{"formula": "hexagonal C1 Ga1 Nb1 Ti1", "sg": "P6̄m2, no. 187", "xc": "HSE", "incompressibility [GPa]": 180}
{"formula": "monoclinic Cl2 O9 Pb2 Ti4", "sg": "C2/m, no. 12", "xc": "SevenNet-0 (machine-learned potential)", "incompressibility [GPa]": 54}